Computed values

1. Ga$_3$Au$_6$NbTa$_2$ (Cmmm): r²SCAN average nearest-neighbor distance around Ta (CN = 12) 2.906 Å
2. Al$_3$Pd$_6$NbTa$_2$ (Cmmm): r²SCAN average nearest-neighbor distance around Ta (CN = 12) 2.875 Å